Formula  Symmetry  System  Theory  Remark  Surface energy σ [J m⁻²]
Nb2Co  I4/mcm  (101) surface, 7.7 Å film  HISS+SOC  doubtful: it includes the strain energy of another functional's geometry  2.88
IrTe5  C2/m  (010) surface, 6.1 Å film  PET-OMat-S (machine-learned potential)  -  0.43